{"compound": "h-BN", "space_group": "P63/mmc", "system": "electrons", "method": "r2SCAN+SOC", "Seebeck coefficient at 600 K (doping 1e+18 per cm³) [μV/K]": -692, "Seebeck coefficient at 600 K (doping 1e+19 per cm³) [μV/K]": -494, "Seebeck coefficient at 600 K (doping 1e+20 per cm³) [μV/K]": -298, "Seebeck coefficient at 600 K (doping 1e+21 per cm³) [μV/K]": -123}
{"compound": "Sb₂Se₆Sn₃", "space_group": "P3̄, no. 147", "method": "r2SCAN+rVV10", "remark": "has imaginary modes", "most imaginary phonon frequency [cm-1]": -12}
{"compound": "BiMnO₅V", "space_group": "P1̄, no. 2", "system": "O 1s level", "method": "HSE06", "binding energy from the valence band top [eV]": 527.88}
{"compound": "ordered Ga₀.₂Al₀.₈Sb", "space_group": "Imm2, no. 44", "method": "r2SCAN", "Frohlich mass (hole) [m_e]": 0.39, "Frohlich mass (electron) [m_e]": 0.19}
{"compound": "ScNbO4", "space_group": "Pnc2", "system": "at 300 K", "method": "r2SCAN", "lattice thermal conductivity within one 100 nm grain (a) [W/(m K)]": 5.9, "lattice thermal conductivity within one 100 nm grain (b) [W/(m K)]": 5.6, "lattice thermal conductivity within one 100 nm grain (c) [W/(m K)]": 4.4}
{"compound": "M-fergusonite erbium niobate", "method": "r2SCAN", "remark": "without LO-TO splitting", "highest zone-center phonon [cm⁻¹]": 814}
{"compound": "AgS₃Ta", "space_group": "Cmcm, no. 63", "method": "r2SCAN", "states at Fermi level with spin-orbit coupling [per eV per atom]": 0.011}
{"compound": "GeLi₂S₄Zn", "space_group": "Pc, no. 7", "system": "600 K", "method": "r2SCAN", "lattice thermal conductivity (a) [W/(m K)]": 4.0, "lattice thermal conductivity (b) [W/(m K)]": 3.4, "lattice thermal conductivity (c) [W/(m K)]": 3.5}
{"compound": "RbVO₃ (rubidium metavanadate)", "space_group": "Pbcm, no. 57", "system": "conduction electrons", "method": "HSE06+SOC", "remark": "The electrons are so heavy that they may hop rather than move in bands, which the calculation assumes", "highest power factor over relaxation time (300 K) [×10¹⁰ W/(m K² s)]": 12, "highest power factor over relaxation time (600 K) [×10¹⁰ W/(m K² s)]": 19, "highest power factor over relaxation time (900 K) [×10¹⁰ W/(m K² s)]": 20}
{"compound": "NiCo2F6", "space_group": "P42/mnm", "method": "r2SCAN+U", "highest phonon frequency [cm-1]": 533, "highest longitudinal phonon frequency at gamma [cm-1]": 532, "mean phonon frequency [cm-1]": 278, "Debye temperature of the mean phonon frequency [K]": 533, "widest phonon gap [cm-1]": 0, "zero point energy [meV/atom]": 51.6}
{"compound": "Mg2TiSnO6", "space_group": "R3", "system": "at 300 K", "method": "r2SCAN", "cubic forces at classical thermal displacements percent of harmonic": 14, "four phonon percent of heat carrying phonons scattering": 3, "tunnelling percent of conductivity": 4}
{"compound": "PbFCl-type gadolinium oxychloride", "system": "300 K", "method": "r2SCAN", "median speed (heat carriers along the best direction) [km/s]": 2.2, "median lifetime (heat carriers along the best direction) [ps]": 4.6}
{"compound": "RbGe3TaO9", "space_group": "P-6c2", "method": "r2SCAN", "computed least direct gap with spin-orbit coupling [eV]": 4.47}
{"compound": "CaCu₂O₄", "space_group": "I4₁/a, no. 88", "system": "conduction electrons", "method": "r2SCAN+SOC", "remark": "The undoped crystal's own electrons and holes change the coefficient by 10 μV/K or more up to 10¹⁹ per cm³ at 900 K, and the second set's often at heavier doping and lower temperature too. Those values hang on the gap, and on giving electrons and holes the same relaxation time. r2SCAN usually makes a gap too narrow", "Seebeck coefficient at 600 K (doping 1e+18 per cm³) [μV/K]": -703, "Seebeck coefficient at 600 K (doping 1e+19 per cm³) [μV/K]": -511, "Seebeck coefficient at 600 K (doping 1e+20 per cm³) [μV/K]": -314, "Seebeck coefficient at 600 K (doping 1e+21 per cm³) [μV/K]": -130}
{"compound": "In₂S₅Zn₂", "space_group": "R3m, no. 160", "system": "hole transport", "method": "r2SCAN+SOC", "remark": "The undoped crystal's own electrons and holes change the coefficient by 10 μV/K or more up to 10¹⁹ per cm³ at 600 K and up to 10¹⁹ at 900 K, and the second set's often at heavier doping and lower temperature too. Those values, of which some even have their sign reversed, hang on the gap, and on giving electrons and holes the same relaxation time. r2SCAN usually makes a gap too narrow. HSE06 gives these bands a gap of 0.85 eV", "Seebeck coefficient at 600 K (doping 1e+18 per cm³) [μV/K]": 9, "Seebeck coefficient at 600 K (doping 1e+19 per cm³) [μV/K]": 387, "Seebeck coefficient at 600 K (doping 1e+20 per cm³) [μV/K]": 216, "Seebeck coefficient at 600 K (doping 1e+21 per cm³) [μV/K]": 37}
{"compound": "B₂BaO₅Zn", "space_group": "C2, no. 5", "system": "conduction electrons", "method": "HSE06+SOC", "Seebeck coefficient at 900 K (doping 1e+18 per cm³) [μV/K]": -552, "Seebeck coefficient at 900 K (doping 1e+19 per cm³) [μV/K]": -355, "Seebeck coefficient at 900 K (doping 1e+20 per cm³) [μV/K]": -170}